Calculated properties

- (110) orthorhombic Fr2Se3 surface (space group No. 36), 6.5 Å film: HSE06 mean NN distance 2.846 Å, film thickness (nucleus to nucleus) 5.435 Å, smallest interatomic separation 2.358 Å
- (11-20) hexagonal ScAuIn surface (space group No. 187), 7.0 Å film: r2SCAN mean NN distance 2.791 Å, film thickness (nucleus to nucleus) 5.401 Å, smallest interatomic separation 2.687 Å
- TiS2 (space group P63mc), sheet, 1 layer: HSE06+D3 mean NN distance 2.409 Å, vertical distance between the top and bottom atoms 2.806 Å, lattice constant a 3.393 Å
- (110) monoclinic TiPt2CuAl2 surface (space group No. 10), 7.5 Å film: r2SCAN mean NN distance 2.468 Å, film thickness (nucleus to nucleus) 5.822 Å, smallest interatomic separation 2.438 Å
- (11-20) rhombohedral FePd3 surface (space group No. 166), 4.1 Å film: r2SCAN mean NN distance 2.540 Å, film thickness (nucleus to nucleus) 2.682 Å, smallest interatomic separation 2.359 Å
- (10-10) hexagonal Ta2Ni3Al surface (space group No. 194), 4.2 Å film: r2SCAN mean NN distance 2.420 Å, film thickness (nucleus to nucleus) 2.859 Å, smallest interatomic separation 2.331 Å
- Pd8Au3, film with its surfaces parallel to the (100) planes, about 8 Å thick ({510} on the underlying cubic axes), with Pt for the outermost Pd: PBEsol mean NN distance 2.701 Å, vertical distance between the top and bottom atoms 7.650 Å, nearest-neighbour separation between a substitutional atom and the host film 2.619 Å
- (001) cubic YTiF6 surface (space group No. 225), 4.1 Å film: r2SCAN mean NN distance 1.977 Å, film thickness (nucleus to nucleus) 3.670 Å, smallest interatomic separation 1.835 Å